Calculated properties

Q: What does DD-PBE0 on HSE06 geometries give for the (Fᵢ–Li_Ga) defect complex in wurtzite gallium(III) nitride in P6₃mc (charge -2, spin 1/2, about Cs symmetry, nucleus: N with 4 Ga at 1.93 to 1.97 Å, 2.76 Å from the atom with the most spin)?
A: The ¹⁴N Fermi contact hyperfine constant is 12.8 MHz, the dipolar hyperfine coupling T of ¹⁴N (A∥ = A_iso + 2T) is 3.75 MHz, the ¹⁴N NQCC is 0.19 MHz and the N↑ − N↓ in the atom's Voronoi cell is 0.068 electrons.

Q: What does HSE06 give for the Hg_Al defect in 2H-aluminum nitride (charge 0, spin 1/2, about C3v symmetry, nucleus: N with 3 Al at 1.83 to 1.87 Å and 1 Hg at 2.16 Å, 3.54 Å from the atom with the most spin, mean of 3 alike)?
A: The ¹⁴N Fermi contact hyperfine constant is 0.91 MHz, the dipolar hyperfine coupling T of ¹⁴N (A∥ = A_iso + 2T) is 3.24 MHz, the ¹⁴N NQCC is 2.06 MHz, the asymmetry parameter of the electric-field-gradient (EFG) tensor is 0.26, the N↑ − N↓ in the atom's Voronoi cell is 0.059 electrons and the N_s↑ − N_s↓ in the atom's PAW sphere is 0.001 electrons.

Q: What does PBEsol on HSE06 geometries give for the (N_B–C_B) defect complex in h-boron nitride in P6₃/mmc (at the measured lattice, charge 0, spin 1/2, about C1 symmetry, nucleus: N with 1 N at 1.40 Å and 2 B at 1.43 to 1.47 Å, 1.4 Å from the atom with the most spin)?
A: The ¹⁴N Fermi contact hyperfine constant is -3.60 MHz, the dipolar hyperfine coupling T of ¹⁴N (A∥ = A_iso + 2T) is 2.63 MHz, the ¹⁴N NQCC is 3.50 MHz and the N↑ − N↓ in the atom's Voronoi cell is 0.050 electrons.